DFT results

Crystal, Space group, System, Theory, Density of states within about 0.4 eV of the Fermi level [states/eV per atom]
Pd2Si (palladium silicide), Pnma, "neutral Pd antisite on the Si site, 24-atom cell", DFT (PBEsol), 0.326